Simulation summary

crystal & case & theory & remark & cation Bader charge averaged over cation layer 1 on both sides (layer 1 = outermost) [e] & cation Bader charge averaged over cation layer 2 on both sides (layer 1 = outermost) [e] & cation Bader charge averaged over cation layer 3 on both sides (layer 1 = outermost) [e] & cation Bader charge averaged over cation layer 4 on both sides (layer 1 = outermost) [e] \\
\hline
t-ZrO$_2$ (112) slab in vacuum (P42/nmc, 8 cation layers) & clean surfaces, biaxial strain ε = +3%, indices of the 3.6 × 3.6 × 5.2 Å bulk cell & r2SCAN+rVV10 & not checked against measurements; it may have no barrier to the lower form; only metastable & 2.58 & 2.66 & 2.68 & 2.70 \\